Simulation summary

| Formula | Space group | Method | Result |
|---|---|---|---|
| Pd₃Pt₂Au | P4/mmm, No. 123 | r2SCAN | imaginary part of the interband dielectric function at 3 eV 11; imaginary part of the interband dielectric function at 5 eV 4.4 |
| Pd₄CuGaAs | P4/mmm, No. 123 | r2SCAN | imaginary part of the interband dielectric function at 3 eV 10; imaginary part of the interband dielectric function at 5 eV 6.5 |
| delta-AuSn | P6₃/mmc, No. 194 | r2SCAN | imaginary part of the interband dielectric function at 0.5 eV 19; imaginary part of the interband dielectric function at 0.75 eV 33; imaginary part of the interband dielectric function at 1 eV 43; imaginary part of the interband dielectric function at 1.25 eV 54; imaginary part of the interband dielectric function at 1.5 eV 49; imaginary part of the interband dielectric function at 2 eV 21 |
| Mg₅PdPt₆ | Immm, No. 71 | r2SCAN | imaginary part of the interband dielectric function at 0.5 eV 82; imaginary part of the interband dielectric function at 0.75 eV 48; imaginary part of the interband dielectric function at 1 eV 31; imaginary part of the interband dielectric function at 1.25 eV 24; imaginary part of the interband dielectric function at 1.5 eV 19; imaginary part of the interband dielectric function at 2 eV 18 |
| SrPdCuSb₂ | P4/nmm, No. 129 | r2SCAN | imaginary part of the interband dielectric function at 0.5 eV 68; imaginary part of the interband dielectric function at 0.75 eV 31; imaginary part of the interband dielectric function at 1 eV 22; imaginary part of the interband dielectric function at 1.25 eV 15; imaginary part of the interband dielectric function at 1.5 eV 8.6; imaginary part of the interband dielectric function at 2 eV 4.8 |
| Ir₄SnSi₃ | Pm, No. 6 | r2SCAN | imaginary part of the interband dielectric function at 3 eV 16; imaginary part of the interband dielectric function at 5 eV 11 |
| HfPd₂Au₄ | C2/m, No. 12 | r2SCAN | imaginary part of the interband dielectric function at 0.5 eV 40; imaginary part of the interband dielectric function at 0.75 eV 43; imaginary part of the interband dielectric function at 1 eV 38; imaginary part of the interband dielectric function at 1.25 eV 35; imaginary part of the interband dielectric function at 1.5 eV 32; imaginary part of the interband dielectric function at 2 eV 26 |
| Ag₄Au₄Bi | I4/mmm, No. 139 | r2SCAN | imaginary part of the interband dielectric function at 3 eV 7.3; imaginary part of the interband dielectric function at 5 eV 4.6 |
| SrCu₄Au₈ | I4/mmm, No. 139 | r2SCAN | imaginary part of the interband dielectric function at 3 eV 8.5; imaginary part of the interband dielectric function at 5 eV 4.5 |
| La₂Ni₄ZnAs₃ | P4̄m2, No. 115 | r2SCAN | imaginary part of the interband dielectric function at 3 eV 9.3; imaginary part of the interband dielectric function at 5 eV 8.9 |
| Sc₃Rh₂In₃ | P6̄2m, No. 189 | r2SCAN | imaginary part of the interband dielectric function at 0.5 eV 103; imaginary part of the interband dielectric function at 0.75 eV 67; imaginary part of the interband dielectric function at 1 eV 39; imaginary part of the interband dielectric function at 1.25 eV 28; imaginary part of the interband dielectric function at 1.5 eV 20; imaginary part of the interband dielectric function at 2 eV 14 |
| La₂IrGa | P2₁/m, No. 11 | r2SCAN | imaginary part of the interband dielectric function at 3 eV 15; imaginary part of the interband dielectric function at 5 eV 7.8 |
| Y₄SnPSe₂ | P2/m, No. 10 | r2SCAN+rVV10 | imaginary part of the interband dielectric function at 0.5 eV 6.8; imaginary part of the interband dielectric function at 0.75 eV 5.2; imaginary part of the interband dielectric function at 1 eV 4.1; imaginary part of the interband dielectric function at 1.25 eV 6.5; imaginary part of the interband dielectric function at 1.5 eV 8.9; imaginary part of the interband dielectric function at 2 eV 7.8 |
| BaMg₂Zn₂Sn₂ | R3̄m, No. 166 | r2SCAN | imaginary part of the interband dielectric function at 0.5 eV 2.7; imaginary part of the interband dielectric function at 0.75 eV 25; imaginary part of the interband dielectric function at 1 eV 25; imaginary part of the interband dielectric function at 1.25 eV 26; imaginary part of the interband dielectric function at 1.5 eV 31; imaginary part of the interband dielectric function at 2 eV 28 |
| B2 DyMg | - | r2SCAN | imaginary part of the interband dielectric function at 0.5 eV 22; imaginary part of the interband dielectric function at 0.75 eV 19; imaginary part of the interband dielectric function at 1 eV 17; imaginary part of the interband dielectric function at 1.25 eV 23; imaginary part of the interband dielectric function at 1.5 eV 28; imaginary part of the interband dielectric function at 2 eV 19 |
| KAuTe | P6₃/mmc, No. 194 | r2SCAN+rVV10 | imaginary part of the interband dielectric function at 3 eV 4.2; imaginary part of the interband dielectric function at 5 eV 4.9 |
| ScNb₂Rh₉ | P4/mmm, No. 123 | r2SCAN | imaginary part of the interband dielectric function at 3 eV 37; imaginary part of the interband dielectric function at 5 eV 8.6 |
| FeNiPt₂ | P4/mmm, No. 123 | r2SCAN | imaginary part of the interband dielectric function at 0.5 eV 16; imaginary part of the interband dielectric function at 0.75 eV 29; imaginary part of the interband dielectric function at 1 eV 27; imaginary part of the interband dielectric function at 1.25 eV 38; imaginary part of the interband dielectric function at 1.5 eV 37; imaginary part of the interband dielectric function at 2 eV 32 |
| LaZrAu2Ga2 | P-6m2 | r2SCAN | imaginary part of the interband dielectric function at 0.5 eV 28; imaginary part of the interband dielectric function at 0.75 eV 13; imaginary part of the interband dielectric function at 1 eV 26; imaginary part of the interband dielectric function at 1.25 eV 26; imaginary part of the interband dielectric function at 1.5 eV 22; imaginary part of the interband dielectric function at 2 eV 17 |
| AgAu₅Zn₂ | Immm, No. 71 | r2SCAN | imaginary part of the interband dielectric function at 3 eV 6.6; imaginary part of the interband dielectric function at 5 eV 4.5 |
| NbWCrMn | F-43m | r2SCAN | imaginary part of the interband dielectric function at 3 eV 24; imaginary part of the interband dielectric function at 5 eV 20 |
| NbPt₁₂In₃ | P4/mmm, No. 123 | r2SCAN | imaginary part of the interband dielectric function at 3 eV 20; imaginary part of the interband dielectric function at 5 eV 6.9 |
| La₂Ni₃AgSi₄ | P4̄m2, No. 115 | r2SCAN | imaginary part of the interband dielectric function at 3 eV 11; imaginary part of the interband dielectric function at 5 eV 10 |
| LaMg₄Rh₂ | P4₂/mnm, No. 136 | r2SCAN | imaginary part of the interband dielectric function at 3 eV 11; imaginary part of the interband dielectric function at 5 eV 4.8 |